Simulation summary

crystal; symmetry; method; result
KAg2NbSe4; Ama2; r²SCAN+rVV10; "average Bader volume of K 25.2 Å^3; average Bader volume of Ag 22.8 Å^3; average Bader volume of Nb 14.9 Å^3; average Bader volume of Se 36.6 Å^3"
Ti5Pt6Zn; Immm; r²SCAN; "average Bader volume of Ti 9.6 Å^3; average Bader volume of Pt 20.4 Å^3; average Bader volume of Zn 11.5 Å^3"
gadolinium pyrogermanate (Gd2Ge2O7); P1; r²SCAN; "average Bader volume of Gd 14.3 Å^3; average Bader volume of Ge 7.8 Å^3; average Bader volume of O 14.1 Å^3"
Ca3In2Cl8; C2/m; r²SCAN+rVV10; "average Bader volume of Ca 13.1 Å^3; average Bader volume of In 32.6 Å^3; average Bader volume of Cl 35.1 Å^3"